| crystal | space group | method | volume per atom [A^3/atom] |
|---|---|---|---|
| Cu2PtCo | C2/m, monoclinic | r²SCAN | 13 |